Simulation summary

At the r2SCAN ΔSCF on r2SCAN+rVV10 geometries level, an N atom (bonded to N) of intact adsorbed N2O on amorphous HfO2 with 6.7 F per nm² (coverage 0.84 per nm²) (remark: not checked against measurements; one small patch, and a learned potential made the glass; the surface is metastable, as it has a lower form; less sure, as electrons probably drifted into a level that the hole pulls down) shows a N 1s binding energy shift relative to N bonded to N in gas-phase N$_2$O of -0.49 eV and a N 1s final-state shift with respect to N bound to N in gas-phase N$_2$O of -1.85 eV.

According to HSE06 ΔSCF on r2SCAN geometries, Y$_{\mathrm{Al}}$–Zr$_{\mathrm{Al}}$ in 2H-AlN (charge +1, atom: N with 2 Al at 1.87 to 1.88 Å, 1 Zr at 2.03 Å and 1 Y at 2.19 Å, 2.0 Å from the defect) (remark: such values missed their lab check) has a N 1s BE shift vs. pristine crystal of 0.27 eV.